| crystal | system | theory | remark | result |
|---|---|---|---|---|
| gas-phase reaction Ru(chd)(CO)2 + Si(OOH)(OSiH3)3 → RuH(OOSi(OSiH3)3)(chd)(CO)2 | second reactant: a molecular model of a hydroperoxide; surface modeled: silica; chd: 1,3-cyclohexadiene | transition-state theory with Eckart tunneling on ωB97M-V//ωB97X-D3(BJ) | not checked against measurements | high-pressure-limit log₁₀(reaction efficiency per collision) at 100 °C -13.8; high-pressure-limit log₁₀(reaction efficiency per collision) at 200 °C -12.7; high-pressure-limit log₁₀(reaction efficiency per collision) at 300 °C -11.9; high-pressure-limit log₁₀(reaction efficiency per collision) at 400 °C -11.4 |
| amorphous HfO2 with 6.7 OH per 100 Å² of surface | reaction OH* + Hthd → thd* + H2O (Hthd = 2,2,6,6-tetramethyl-3,5-heptanedione (enol)), 2.39 nm² surface unit cell, gas-phase pressure of 10 Pa | transition-state theory on rev-vdW-DF2//r2SCAN+rVV10 | this method missed its lab check on sticking probabilities; no saddle was found; one patch of a glass that a learned potential made; with estimated vibrations | log10 of the reaction probability at 250 °C -0.5 |
| gas-phase reaction Zn(C2H5)2 + HCOOH → Zn(C2H5)(HCOO) + C2H6 | - | transition-state theory with Eckart tunneling on ωB97M-V//ωB97X-D3(BJ) | this method missed its lab check on rates | high-pressure-limit log₁₀(reaction efficiency per collision) at 100 °C -5.4; high-pressure-limit log₁₀(reaction efficiency per collision) at 200 °C -5.4; high-pressure-limit log₁₀(reaction efficiency per collision) at 300 °C -5.5; high-pressure-limit log₁₀(reaction efficiency per collision) at 400 °C -5.5 |
| amorphous SiO2 with 4.1 OH per 100 Å² of surface | reaction O-H* + MoCl5 → O-MoCl4* + HCl at a full inhibitor layer of tris(dimethylamino)(methyl)silane (bound by SiMe(NMe2)3 + H* → SiC5H15N2* + C2H7N; 1.4 per nm²), 1.45 nm² surface unit cell, gas-phase pressure of 10 Pa | transition-state theory on optB88-vdW//r2SCAN+rVV10 | not checked against measurements; from a constrained structure, not a true saddle; one patch of a glass that a learned potential made; the slab has a lower form; with estimated vibrations | log10 of the reaction probability at 400 °C -2.5 |